First-principles data

r2SCAN run on Y4Sb3 in I-43d, (100) surface finished: surface energy = 0.88 J/m²
r2SCAN run on Ge15TaTe8Se8 in P1, (001) surface (remark: may be polar) finished: surface energy = 0.21 J/m²